H-terminated Si(100)-(2×1) (one H per dimer atom), band of the rock of CH3 bonded to N (the 3rd highest in wavenumber of 3 such; 4 modes per cell) at the reacting site after the step Si-H* + HfCp(NMe2)3 → Si-Hf(C5H5)(NMe2)2* + HNMe2, A_cell = 1.2 nm²; r2SCAN+rVV10 (remark: the product may have lower forms); harmonic wavenumber (intensity-weighted mean): 1076 cm-1; harmonic wavenumber with D in place of H: 828 cm-1